{"compound": "CsCl-type LaAg(1 1 0) surface", "method": "DFT (r2SCAN)", "work function [eV]": 2.84}
{"compound": "TcCo2In4 intermetallic", "space_group": "P4/mmm, No. 123", "system": "(1 0 3) face", "method": "DFT (r2SCAN)", "work function [eV]": 4.16}
{"compound": "Fe2Co2Al intermetallic", "space_group": "R-3m, No. 166", "system": "(11-20) face", "method": "DFT (r2SCAN)", "work function [eV]": 4.85}
{"compound": "SrPtIn", "space_group": "Pnma", "system": "(210) surface", "method": "DFT (r2SCAN)", "work function [eV]": 3.21}
{"compound": "Al11Se16", "space_group": "P-4m2", "system": "(001) surface", "method": "DFT (r2SCAN)", "work function [eV]": 3.92}
{"compound": "lutetium magnesium germanide (Lu4MgGe4)", "space_group": "Pnma, No. 62", "system": "(1 2 0) face", "method": "DFT (r2SCAN)", "work function [eV]": 3.61}
{"compound": "Co2CuGe2", "space_group": "Pnma", "system": "(210) surface", "method": "DFT (r2SCAN)", "work function [eV]": 4.48}
{"compound": "GdAg4Cd", "space_group": "F-43m", "system": "(110) surface", "method": "DFT (r2SCAN)", "work function [eV]": 4.04}
{"compound": "Ta5W4", "space_group": "I4/mmm", "system": "(301) surface", "method": "r²SCAN+rVV10", "work function [eV]": 4.93}
{"compound": "MnCd intermetallic", "space_group": "Pm-3m, No. 221", "system": "(1 1 0) face", "method": "DFT (r2SCAN)", "work function [eV]": 4.24}
{"compound": "Mg3Pd intermetallic", "space_group": "P6_3/mmc, No. 194", "system": "(10-12) face", "method": "DFT (r2SCAN)", "work function [eV]": 3.61}
{"compound": "Fe3Al2Si4", "space_group": "Cmcm", "system": "(011) surface, no spin", "method": "DFT (r2SCAN)", "work function [eV]": 4.46}
{"compound": "Fe6SiB2(10-11) surface", "space_group": "P-62m, No. 189", "method": "DFT (r2SCAN)", "work function [eV]": 4.05}
{"compound": "Tm3Rh4Cd intermetallic", "space_group": "R-3m, No. 166", "system": "(01-15) face", "method": "DFT (r2SCAN)", "work function [eV]": 3.47}
{"compound": "LaPd2Sb2", "space_group": "P4/nmm", "system": "(102) surface", "method": "DFT (r2SCAN)", "work function [eV]": 3.97}
{"compound": "ZrRhCu2", "space_group": "Pmmn", "system": "(211) surface", "method": "r²SCAN+rVV10", "work function [eV]": 4.23}